HSE06 predicts that a neutral O vacancy defect in scheelite-type barium molybdate (I4₁/a, no. 88) has a net magnetic moment of the vacancy supercell relative to the pristine supercell of 0.00 μ_B.
r2SCAN gives melilite-type Na₂O₇V₂Zn (001) a valence band maximum below the vacuum level of 5.78 eV.
r2SCAN gives δ-Al₃Pd₂ (0001) a work function Φ of 4.39 eV.
r2SCAN predicts that hexagonal GeMnSc (202̄1) (P6̄2m, no. 189) has a surface energy of 1.50 J m⁻².
PBEsol predicts that Pd13Al2 (P-1) has a ρ_calc of 11.06 g/cc, an energy above the convex hull of competing phases of 13 meV/atom and a density of states at the Fermi level of 1.15 per eV per atom.
DD-r2SCANH with spin-orbit coupling gives monoclinic O₅Pb₃Si (P2₁, no. 4) a calculated bandgap of 3.68 eV.
r2SCAN gives tetragonal CrIn₃₁O₃₂ (I4mm, no. 107) a mean atomic volume of 18.1 Å3/atom.
r2SCAN predicts that orthorhombic BaCu₂Ga₃ (110) (Cmcm, no. 63) has a r2SCAN molecular adsorption energy of NH₃ of -0.65 eV.
r2SCAN gives monoclinic Ag₂GeHgS₃Se (Pc, no. 7) a compression modulus of 52 GPa.
HSE06 predicts that monoclinic Gd₇Mo₁₂O₄₈Tl (Cm, no. 8) has a calculated bandgap of 4.05 eV.
r2SCAN gives the (110) surface of LaIrSi (P213) a surface energy of 1.38 J m⁻².
r2SCAN gives orthorhombic BNi₃Sr (Imma, no. 74) an enthalpy of formation of -0.21 eV atom⁻¹.
r2SCAN gives tetragonal Al₃Fe₄ (001) (I4/mmm, no. 139) an Ead of H using r²SCAN of -0.06 eV, a r2SCAN Ead(CH₃) of 0.32 eV and a r2SCAN adsorption energy of H relative to that of CH₃ of -0.39 eV.
r2SCAN gives rhombohedral Ca₂Rh₃Zn (R3̄m, no. 166) a compression modulus of 115 GPa.
r2SCAN predicts that tetragonal Al₄PtSi₂Tb₂ (I4/mmm, no. 139) has a ρ_calc of 6.62 g/cc, an energy above the convex hull of competing phases of 13 meV/atom and a density of states at the Fermi level of 0.31 per eV per atom.
DD-r2SCANH with spin-orbit coupling gives double perovskite La₂MgO₆Sn a calculated bandgap of 6.98 eV.
HSE06 predicts that weberite cadmium pyroantimonate has an enthalpy of formation of -1.36 eV atom⁻¹.
r2SCAN+rVV10 predicts that orthorhombic SSe₂Tl₂ (Cmc2₁, no. 36) has an enthalpy of formation of -0.24 eV atom⁻¹.
r2SCAN gives HfZr2N4 (Pnma) an enthalpy of formation of -1.84 eV atom⁻¹.
r2SCAN+rVV10 predicts that the (101) surface of Cu2SiTe3 (Cc) (remark: may be polar) has a surface energy of 0.52 J m⁻².
r2SCAN predicts that orthorhombic Al₂LaMg₄ (041) (Cmmm, no. 65) has a surface energy of 0.95 J m⁻².
r2SCAN+rVV10 predicts that trigonal STeZr (P3̄m1, no. 164) has a mean atomic volume of 26.6 Å3/atom.
RPBE predicts that tetragonal BiIn₄Te₃ (I4/mmm, no. 139) (remark: on (100)) has an areal double-layer capacitance Cdl from DFT-RPBE of 14.3 μF/cm² and a zero-charge potential calculated with the RPBE functional of -0.48 V.
HSE06 predicts that trigonal Li₃O₃Sc (P3̄1m, no. 162) has a calculated bandgap of 5.90 eV.
r2SCAN predicts that M'-type yttrium tantalate has a ρ_calc of 7.52 g/cc, an energy above the convex hull of competing phases of -65 meV/atom and a cohesive energy (E_coh) of 7.44 eV atom⁻¹. In the lab, YTaO4 (M' monoclinic, P2/c) shows a density of 7.55 g/cm³ (lightly doped phosphor).
r2SCAN predicts that rhombohedral boron subphosphide (B₆P) (R3̄m, no. 166) has a ρ_calc of 2.61 g/cc, an energy above the convex hull of competing phases of -187 meV/atom and a cohesive energy (E_coh) of 6.12 eV atom⁻¹. Experiment gives B6P (R-3m) a density of 2.599 g/cm³ (boron carbide type, 300 K, pycnometric).
r2SCAN gives orthorhombic MgS₃Zn₂ (Cmc2₁, no. 36) an enthalpy of formation of -1.20 eV atom⁻¹.
r2SCAN gives YGe5 (Cmcm) a rigidity modulus of 40 GPa and an elastic modulus of 102 GPa.
r2SCAN gives rhombohedral LiS₂Sm (0001) (R3̄m, no. 166) (remark: may be polar) a surface energy of 1.20 J m⁻².
r2SCAN+rVV10 predicts that monoclinic CdCl₁₆K₈Pb₃ (C2/m, no. 12) has a ρ_calc of 3.21 g/cc, an energy above the convex hull of competing phases of 15 meV/atom and a cohesive energy (E_coh) of 3.33 eV atom⁻¹.
r2SCAN predicts that tetragonal Ge₂MnPt₇ (I4/mmm, no. 139) has a ρ_calc of 16.28 g/cc, an energy above the convex hull of competing phases of 3 meV/atom, a cohesive energy (E_coh) of 5.52 eV atom⁻¹ and a density of states at the Fermi level of 0.41 per eV per atom.
r2SCAN predicts that trigonal AlHfMn₈Zr₂ (P3m1, no. 156) has a compression modulus of 80 GPa.